First-principles data

Formula, Symmetry, Method, ΔHf [eV per atom]
Li4Mn3GeP2, "P4mm, No. 99", DFT (r2SCAN), -0.60
PbSc2O4, "Cmcm, No. 63", r2SCAN+rVV10, -3.05
KBaSb, "P63/mmc, No. 194", vdW-DF3-opt2, -0.87
FeWN2, "P63/mmc, No. 194", DFT (r2SCAN), -0.40
Sr2ThO4, "Pbam, No. 55", DFT (r2SCAN), -3.47
ordered Li4Sn0.5Si0.5, "R3m, No. 160", DFT (r2SCAN), -0.29
Cr3FeB2, "Fdd2, No. 43", DFT (PBE), -0.37
Li2Mn2O5, "P-1, No. 2", DFT (r2SCAN), -2.14
Ti2Cu5In, "P4/mmm, No. 123", DFT (r2SCAN), 0.05
CsLaCl4, "Cmc21, No. 36", r2SCAN0, -2.66
CNSeI, Pnma, r2SCAN+D4, 0.47
LaHf4Zn8, "P6/mmm, No. 191", DFT (r2SCAN), -0.27